Simulation summary

Formula	Symmetry	Case	Functional	Result
orthorhombic SrZn	Pnma	(001) slab, 6.2 Å thick	DFT (r2SCAN)	mean distance to the nearest neighbour 2.853 Å; distance between the film's outermost nuclei 4.549 Å; shortest distance between two atoms 2.561 Å
Pd2Au5Ag2	-	(001) film, about 8 Å thick (on the ordered crystal's own axes), with Zn for the outermost Au	optPBE-vdW	work function 4.32 eV
Li2S	Pnma	(010) surface, 7.5 Å film	HISS	calculated band gap 4.33 eV
monoclinic Ca$_{2}$MgRuO$_{6}$	C2/m	neutral Mg-on-Ru antisite defect (Mg$_\text{Ru}$), 40 atoms/cell	DFT (LDA)	density of states within about 0.4 eV of the Fermi level 0.451 states/eV per atom; net spin moment of the cell 0.001 μB; largest spin moment on one atom 0.001 μB